DFT results

[r2SCAN+rVV10 with HSE06 band edges] CuInO2 (11-20) (R-3m) with a GaAs (110) (F-43m) overlayer, lattice match 2: valence-band offset (GaAs minus CuInO2) = 0.894 eV, conduction-band offset (GaAs minus CuInO2) = 0.513 eV
[r2SCAN+rVV10] Ga2O3 (100) (C2/m)/AgAlSe2 (101) (I-42d): separation work = 0.802 J/m^2, shortest interfacial contact distance = 1.80 Å, interfacial dipole = -1.02 eV